Computed values

We ran r²SCAN on molybdenum interstitial in amorphous Hf2Si2O5N2 (in the +3 charge state, mean over the most stable site of each cell) (remark: this method missed its lab check; a learned potential made the glass) and found that its distance from Mo to its nearest atom is 2.00 Å.